Simulation summary

Crystal, Space group, System, Functional, Result
CsYCdTe3, "Cmcm, No. 63", -, r2SCAN+rVV10, Cs-projected mean phonon frequency 53 cm⁻¹; Y-projected mean phonon frequency 121 cm⁻¹; Cd-projected mean phonon frequency 100 cm⁻¹; Te-projected mean phonon frequency 96 cm⁻¹
Co5Ni4, "I4/mmm, No. 139", -, GGA-PBEsol, plasma frequency of the majority-spin carriers 5.3 eV; majority-spin DOS at EF 0.16 per eV per atom; e–ph coupling parameter λ_maj of majority-spin electrons 0.062; spin-resolved λtr for the majority channel 0.059; minority-spin plasma energy 2.7 eV; density of states at the Fermi energy in the minority spin channel 0.94 per eV per atom
YTiPt6, "P4/mmm, No. 123", -, PBEsol + SOC, phonon energy at which the cumulative resistivity at 77 K reaches 50% of its total 13 meV
YMnAlS4, Imma, at 600 K, r²SCAN, a-axis lattice thermal conductivity of a single 100 nm grain 1.3 W/(m K); κL along b in a single 100 nm grain 1.6 W/(m K); grain-interior phonon thermal conductivity parallel to c at 100 nm grain size 1.3 W/(m K)
(H3O)BF4, "P-1, No. 2", -, r2SCAN+rVV10, specific heat cv at 298 K 1.14 kJ/(kg K)
potassium hexafluorotitanate(IV), "P-3m1, No. 164", -, r²SCAN, percent change in lattice parameter a per 1% change in volume 0.28; percentage change in lattice constant c for a volume change of 1% 0.43
dimanganese arsenide, "P4/nmm, No. 129", -, r²SCAN, formation enthalpy -0.4 eV per atom
calcium pyroniobate, "Cmc21, No. 36", positive charge carriers (holes), r2SCAN + SOC, peak thermoelectric power factor per relaxation time at 300 K 11 ×10¹⁰ W/(m K² s); peak thermoelectric power factor per relaxation time at 600 K 17 ×10¹⁰ W/(m K² s); peak thermoelectric power factor per relaxation time at 900 K 21 ×10¹⁰ W/(m K² s)